DFT results

At the PBEsol level, monoclinic Mg2CdS3 [Cc] (same cell size and shape as Mg2ZnS3) shows a lowest Γ-point phonon frequency excluding acoustic modes (imaginary reported as negative) of 38.49 cm⁻¹, a mean high-frequency relative permittivity of 4.740 and an isotropically averaged refractive index n(λ → ∞) of 2.177.

According to PBEsol, tetragonal Zr2Ta2Rh [I4/mmm] has a lowest Γ-point phonon frequency excluding acoustic modes (imaginary reported as negative) of 84.03 cm⁻¹, a basal-plane ρe-ph at 300 K of 27.12 micro-ohm cm, a c-axis ρe-ph at 300 K of 74.67 micro-ohm cm, an electron-phonon coupling strength λ of 0.693 and an electronic mean free path ℓ at 300 K of 3.096 nm.

At the PBEsol level, orthorhombic Hf4Si3Ge [Pmm2] shows a lowest Γ-point phonon frequency excluding acoustic modes (imaginary reported as negative) of 72.31 cm⁻¹.

At the PBEsol level, rhombohedral CdAlAsSe [R3m] shows a lowest Γ-point phonon frequency excluding acoustic modes (imaginary reported as negative) of 48.37 cm⁻¹.